r²SCANh predicts that Hg2ZnSe3 [Cc] has an average volume per atom of 26.8 Å³ per atom.